Simulation summary

| Compound | Space group | System | Theory | Remark | Substitution energy E<sub>sub</sub> [eV] |
|---|---|---|---|---|---|
| Hg<sub>3</sub>CdTe<sub>4</sub> | No. 215 | Li<sub>Cd</sub>, 1 in 4 | PET-OMAD-S (machine-learned potential) | - | -0.48 |
| Zn<sub>3</sub>Cd<sub>2</sub>O<sub>5</sub> | No. 8 | Cl<sub>O</sub> (site 2 of 5), 1 in 15 | MACE-MPA-0+D3(BJ) (machine-learned potential) | - | 0.97 |
| MoSiC2 | P-4m2 | Sb substituting for Mo, 1 in 8 | GGA-PBE | - | 0.92 |
| Sc<sub>4</sub>AlN<sub>5</sub> | No. 87 | S<sub>N</sub> (next to 2 Al and 4 Sc), 1 in 15 | MACE-MPA-0 (machine-learned potential) | - | 0.96 |
| Sn<sub>3</sub>HfS<sub>8</sub> | No. 166 | In<sub>Sn</sub>, 1 in 6 | GGA-PBE | - | 0.62 |
| WZrN<sub>2</sub> | No. 143 | Hf<sub>Zr</sub> (3-fold site), 1 in 9 | GGA-PBEsol | doubtful | 0.03 |
| Zn<sub>3</sub>Mg<sub>3</sub>S<sub>5</sub>Se | No. 156 | Li<sub>Zn</sub> (site 3 of 3), 1 in 9 | PET-MAD-S 1.6+D3(BJ) (machine-learned potential) | - | 0.26 |
| Pb<sub>3</sub>S<sub>2</sub>Se | No. 139 | I<sub>Se</sub>, 1 in 5 | MACE-MPA-0 (machine-learned potential) | - | 0.43 |
| NbTaO<sub>5</sub> | No. 11 | F<sub>O</sub> (next to 1 Nb and 1 Ta), 1 in 20 | GGA-PBE | - | 0.23 |
| TiZrBa<sub>2</sub>O<sub>6</sub> | No. 225 | Nb<sub>Ti</sub>, 1 in 4 | MACE-MPA-0+D3(BJ) (machine-learned potential) | - | 1.14 |
| WSnS<sub>3</sub>Se | No. 156 | As<sub>Se</sub>, under -1% of biaxial strain in the (0001) plane, 1 in 4 | LDA | doubtful: it includes the strain energy of another functional's geometry | 1.26 |
| Al<sub>4</sub>ZnPd | No. 97 | Sn<sub>Zn</sub>, 1 in 4 | PW91 | doubtful: it includes the strain energy of another functional's geometry | 1.20 |
| B<sub>5</sub>P<sub>3</sub>As<sub>2</sub> | No. 44 | S<sub>P</sub> (site 2 of 2), 1 in 9 | WC | doubtful: it includes the strain energy of another functional's geometry | 1.46 |
| GeSi7 | Pm | N substituting for Ge, 1 in 4 | GGA-PBEsol | - | 0.60 |
| Be2Ta | Fd-3m | Cu substituting for Ta, 1 in 8 | r²SCAN | - | 0.56 |
| Ti₄BNS₂ | P3̄m1 | oxygen incorporated on the nitrogen sublattice, sublattice concentration 1/4 | MACE-MPA-0 (machine-learned potential) | - | -1.15 |